Simulation summary

With r²SCAN, we obtain for hexagonal MgPbY [P6$_3$/mmc] a mass per unit volume of 6.91 g/cm3, a formation energy with respect to competing phases of 110 meV atom⁻¹ and a total DOS at the Fermi energy of 0.45 per eV per atom. With r²SCAN, we obtain for orthorhombic Ca$_3$PtSr [Cmmm] a volume per atom of 35.3 Å³/atom. Calculations on MoSeS [P-3m1] with r2SCAN+rVV10 yield a magnetization M of 0.00 μB per atom. With r2SCAN+rVV10, for one domain at 0 K, we obtain for orthorhombic sodium tin trichloride [Pna2$_1$] a magnitude of the longitudinal piezoelectric coefficient d$_{33}$ along c of 44.1 pC/N.